First-principles data

Calculations on WMoGe2 in P-6m2 with PET-OMAD-S (machine-learned potential) (remark: without LO-TO splitting) yield a top zone-centre optical mode of 311 cm^-1.
Calculations on Ti2N2O in Cmc21 with DFT (LDA) (remark: without LO-TO splitting) yield a top zone-centre optical mode of 900 cm^-1.